We ran r2SCAN meta-GGA on hexagonal niobium silicide (NbSi2) [No. 180] (C40 structure, in tension along [10-10], other stresses relaxed) and found that its ε_trans along [-12-10] at ε_axial = +1% is -0.1 %, its ε_trans along [-12-10] at ε_axial = +2.5% is -0.4 %, its ε_trans along [-12-10] at ε_axial = +5% is -0.7 %, its ε_trans along [-12-10] at ε_axial = +7.5% is -1.1 %, its ε_trans along [-12-10] at ε_axial = +10% is -1.5 % and its ε_trans along [-12-10] at ε_axial = +12.5% is -1.9 %.
We ran RPBE//r2SCAN+rVV10 on the removal of one surface atom as SiCl4(g) on 4H-SiC(0001), with one H on each top Si atom, after adsorbing 6.1 HCl per nm² (0.98 nm² cell) (remark: not checked against measurements; a rebuilt layer, which a real surface needn't reach; an upper bound; on the hexagonally stacked one of this polytype's two terraces) and found that its removal energy of the most easily removed site found, with surface species providing any ligands is 0.18 eV.
When an N atom (in C12H30HfN3; bonded to 2 C and Hf; one of 3 alike) of the adsorbed product of the step Si-H* + Hf(NEt2)4 → Si-Hf(NEt2)3* + HNEt2 on Si(100)-(2×1), with one H on each dimer atom (coverage 0.85 per nm²) is calculated with r2SCAN ΔSCF on r2SCAN+rVV10 geometries (remark: not checked against measurements; the product may have lower forms), the core-level N 1s binding-energy shift relative to N bonded to 2 C and Hf in gaseous Hf(NEt2)4 is 0.08 eV.
When the band of the O-H stretch of hydrogen-bonded OH bonded to Si (mixed with the antisymmetric C-H stretch of CH3 bonded to N; C-H stretch of CH3 bonded to N; the lower in wavenumber of 2 such; one mode per cell) at the reacting site after the step O-H* + Mo(NMe2)4 → O-Mo(NMe2)3* + HNMe2 on Q³ α-cristobalite SiO2(101) surface (4.9 SiOH nm⁻²) (1.6 nm² cell) is calculated with r2SCAN+rVV10 (remark: the product may have lower forms), the avg. bond length (stretching bonds) is 0.999 Å, the k_∥ (Cartesian, interatomic, along the bond) is 32.6 eV/Å², the share of the assigned vibration in the band is 60 % and the H···N hydrogen-bond length is 1.76 Å.
When an adlayer of Cp on Si/Ti-terminated C54-TiSi2(131) (axes a < b < c) (1.84 nm² cell) is calculated with optB88-vdW//rev-vdW-DF2 (remark: not checked against measurements), the ΔE_f per adsorbate at 0.5 nm^-2 vs. CH4(g) and H2(g), mean is 3.79 eV, the ΔE_f per adsorbate at 1.1 nm^-2 vs. CH4(g) and H2(g), mean is 3.79 eV, the ΔE_f per adsorbate at 1.6 nm^-2 vs. CH4(g) and H2(g), mean is 3.85 eV, the ΔE_f per adsorbate at 2.2 nm^-2 vs. CH4(g) and H2(g), mean is 4.01 eV, the ΔE_f per adsorbate at 2.7 nm^-2 vs. CH4(g) and H2(g), mean is 4.29 eV and the ΔE_f per adsorbate at 3.3 nm^-2 vs. CH4(g) and H2(g), mean is 4.53 eV.
When the reaction AlCH3(g) + H* → AlH(CH3)* (insertion in a surface bond) at a surface Al atom on H-covered AlN(0001) (H on three top atoms in four, 1.00 nm² cell) is calculated with transition-state theory on RPBE//r2SCAN+rVV10 (remark: not checked against measurements), the log10(k/s⁻¹) from the adsorbed state at 1100 °C is 8.4, the log10(k/s⁻¹) from the adsorbed state at 1350 °C is 9.2 and the log10(k/s⁻¹) from the adsorbed state at 1600 °C is 9.7.
We ran RPBE on Cl diffusion along the bcc W Σ3[1-10](112) STGB (remark: the same calculation in r2SCAN missed its lab check) and found that its E_m(Cl_W–V_W) along [11-1] is 2.50 eV.
We ran r2SCAN ΔSCF on r2SCAN+rVV10 geometries on an F atom (bonded to 4 La of the surface) of reacted MoF6 (split into F5MoO (with O from the slab, on La) and F (on La)) on bare (0001)-oriented slab of hexagonal La2O3 (coverage 0.83 per nm²) (remark: not checked against measurements; other products may be lower; a little less sure, as it converged slowly) and found that its F 1s binding energy minus that of F bonded to Mo in gaseous MoF6 is -3.95 eV and its final-state contribution to the F 1s core-level shift relative to F bonded to Mo in gas-phase MoF6 is -1.20 eV.
When a metal with a share of the trapped electrons at an O vacancy holding one H (charge -1; with two electrons trapped on metals) in gallium zinc oxide (amorphous, 5 Ga per 1 Zn) is calculated with r2SCAN meta-GGA (remark: such values missed their lab check; a learned potential made the glass; some sites include a lasting rearrangement of the glass), the mean absolute value of the quadrupole coupling C_Q of ⁷¹Ga at the 5 sites bonded to 4 O atoms is 20.2 MHz.
When a Ga atom (bonded to 5 O at 1.87 to 2.10 Å) in amorphous In-Ga-Zn oxide (In:Ga:Zn = 2:3:1) (defect-free, quenched sample 8) is calculated with r2SCAN with semicore states (remark: such values missed their lab check; a learned potential made the glass; the sign means little, as η is near 1), the ⁷¹Ga C_Q is -15.1 MHz.
When the reaction La-O + HCl → La-Cl + H-O of one molecule with one La-O bond in amorphous La2Hf2O7 (at one 2.55 Å bond picked as typical, with the attacked La bonded to 8 O, and the leaving O to 2 Hf and 2 La at angles of 95°, 99° and 129° to the bond) is calculated with PBE0-D3(BJ) on r2SCAN+rVV10 geometries (remark: the same calculation in r2SCAN+rVV10 missed its lab check on reaction energies; a learned potential made the glass; other bonds change too; the search is unsure in glasses with a metal; the molecule falls apart with no barrier; the attacked bond doesn't fully break), the reaction energy ΔE referenced to the isolated molecule and the bare glass, negative if favorable is -1.21 eV.
When an intermediate of the gas-phase addition Mo((CH3)3CN)2Cl2 + BH3 → MoH(BH2NC(CH3)3)((CH3)3CN)Cl2 (singlet, with both the old and the new bonds) is calculated with ωB97M-V//ωB97X-D3(BJ) (remark: not checked against measurements), the enthalpy change from the free reactants at 298 K is -123.9 kJ/mol.
We ran harmonic transition-state theory on RPBE//rev-vdW-DF2 on Si3H8(a) → SiH3SiH2SiH2(a) + H(a) on Si-terminated t-WSi2(112) predosed to a coverage of 14.5 F atoms/nm² (1.24 nm² cell) (remark: the surface itself rearranges; the layer rearranges into a lower form than its reference; the layer has a lower arrangement that the search missed; counts from the reactant's rearranged layer; the top may be too high, as its layer is in a higher form than the reactant's; may include a further rebuilding of the surface; the reactant is unbound in this method, so this means little) and found that its log10 of the forward rate coefficient in s⁻¹ at 200 °C is -12.0, its log10 of the forward rate coefficient in s⁻¹ at 300 °C is -7.8 and its log10 of the forward rate coefficient in s⁻¹ at 400 °C is -4.8.
When a surface Ga atom (bonded to 3 O, and to O of the adsorbate; 0.1 Å below the adsorbate-free surface's top heavy atom; Ga-O 1.81 to 1.87 Å, Ga-adsorbate O 1.89 Å) beside reacted HCOOH (split into CHO2 (on Ga) and H (on O)) on clean β-Ga2O3(010) slab (coverage 0.73 per nm²) is calculated with r2SCAN ΔSCF on r2SCAN+rVV10 geometries (remark: its lab check passed, but had no case like this; the surface is metastable, as it has a lower form; its calibration, in a metal, may not carry over; other products may be lower), the Ga 2p3/2 core ionization energy (relative to the vacuum level of the surface with no adsorbate, calibrated using one experimental peak) is 1123.94 eV.
When the recoil ejection of O from the surface of initially bare Al(111), then modified (added O: 4.8 per nm²) (kick along the outward normal to the O atom, which has 3 O-Al bonds to the surface and lies 0.01 Å below the highest atom, 0.83 nm² cell at 0 K, one trajectory after a recoil of 9.763 eV) is calculated with r2SCAN molecular dynamics, the magnetization integrated over the atomic spheres of the O at 60.09 fs is 1.25 μB, the magnetization integrated over the atomic spheres of the O at 76.22 fs is 1.30 μB, the magnetization integrated over the atomic spheres of the O at 94.17 fs is 1.34 μB and the magnetization integrated over the atomic spheres of the O at 115.17 fs is 1.36 μB.
When SiHCl3* dissociating into SiCl3* and H* on Ru/Si-terminated RuSi (CsCl type) (110) precovered with 3.1 PF3 per square nanometre (0.97 nm² cell) is calculated with RPBE//rev-vdW-DF2 (remark: the clean surface's value is doubtful), the ΔE_TS relative to the clean surface (gas-phase reference for both) is 1.09 eV.
When an In atom (bonded to 5 O at 2.08 to 2.28 Å) in indium zinc oxide (amorphous, 1 In per 2 Zn) (defect-free, quenched sample 6) is calculated with LAK on r2SCAN geometries (remark: such values missed their lab check, which had only other elements; a learned potential made the glass), the nuclear quadrupole interaction constant C_Q(¹¹⁵In) is 289 MHz.
We ran r2SCAN+rVV10 on a shorted capacitor of tetragonal (P4mm) KNbO3 (001) between Ir-ended IrAl(001) electrodes (16 cation planes thick, ending in NbO2 below and KO above, CsCl-type IrAl strained to fit the film, abrupt single-domain model, polarized toward the top interface, planes counted from the interface that the polarization points away from) (remark: not checked against measurements; the electrode is strained by up to 6.1%) and found that its cation–anion polar displacement along the film normal in cation plane 1 is 0.02 Å, its cation–anion polar displacement along the film normal in cation plane 2 is 0.13 Å, its cation–anion polar displacement along the film normal in cation plane 3 is 0.14 Å, its cation–anion polar displacement along the film normal in cation plane 4 is 0.09 Å, its cation–anion polar displacement along the film normal in cation plane 5 is 0.14 Å and its cation–anion polar displacement along the film normal in cation plane 6 is 0.09 Å.
When an Os atom occupying a Sn lattice site in cassiterite (SnO2) (charge +3, spin 1/2, about D2h symmetry, nucleus: O with 1 Os at 1.89 Å and 2 Sn at 2.18 to 2.23 Å, 1.89 Å from the atom with the most spin, mean of 4 alike) is calculated with r2SCAN on HSE06 geometries, the ¹⁷O quadrupolar coupling constant C_Q is -2.75 MHz and the spin density integrated over the atom's Voronoi cell is 0.059 electrons.
When the reaction cyclo[C(CH2CH3)(SiI)CHCHCHCH]* → (EtCp)* + SiI* on Co/Si-terminated CoSi2(110) is calculated with optB88-vdW//rev-vdW-DF2 (remark: not checked against measurements), the ΔE_r (each adsorbed species calculated separately) is -0.11 eV.
We ran r2SCAN meta-GGA on an In atom (bonded to 6 O; 4.00 Å from the defect) at an O vacancy with one H 3.7 Å away (charge -1; as H on metal; the missing O was bonded to 2 In and 1 Ga; the metals nearest to the vacant site are In at 2.0 Å, In at 2.0 Å, In at 3.4 Å, In at 3.4 Å and In at 3.5 Å) in amorphous In-Ga oxide (In:Ga = 3:1) (remark: not checked against measurements; a learned potential made the glass; metals trap two of the electrons, and in HSE06 such forms are almost never as stable as charge +1; without the cell's charged background, about 0.2 eV higher per unit of positive charge; with the core hole its sign may differ) and found that its In 1s binding energy shift without final-state effects, relative to the In average in the defect-free film is 0.06 eV and its initial-state indium 1s core-electron binding energy minus that of the same atom without the defect is 0.01 eV.
We ran r2SCAN meta-GGA on a defect pair of a S atom occupying a N lattice site and a Sc atom occupying a Ga lattice site in wurtzite GaN [No. 186] (charge +1) (remark: such values missed their lab check, which had only other elements) and found that its initial-state E_B(defective) − E_B(pristine) for Ga 2p, averaged over 3 atoms 2.9 Å from the defect center is 0.78 eV, its initial-state E_B(defective) − E_B(pristine) for Ga 2p, averaged over 3 atoms 3.8 Å from the defect center is 0.47 eV and its initial-state Ga 2p core-level shift ΔE_B with respect to the perfect crystal for the atom at 5.7 Å from the defect centre is 0.54 eV.
We ran rev-vdW-DF2 on the band of the bend of OH bonded to two Hf (mixed with the symmetric Hf-O stretch of OH bonded to two Hf; the 6th highest in wavenumber of 6 such; one mode per cell) at the reacting site after the step O-H* + TaCl5 → O-TaCl4* + HCl on hydroxylated (-111) face of monoclinic-phase HfO2 with singly coordinated OH at 2.3 nm⁻² and bridging OH at 2.3 nm⁻² (1.3 nm² cell) (remark: not checked against measurements; the product may have lower forms; less sure, as it couples to atoms that were held) and found that its I_IR per cell (E ⊥ surface) is 0.5 km/mol.
We ran r2SCAN+rVV10 on zinc-blende Al0.67Sc0.33N co-doped with 2.08% Si on the cation sublattice and 2.08% C on the anion sublattice (stress-free, one quasi-random Al31Sc16SiCN47 cell) and found that its N effective coordination number is 3.8, its mean bond length of nitrogen atoms is 1.947 Å, its C effective coordination number is 3.8 and its mean bond length of carbon atoms is 1.935 Å.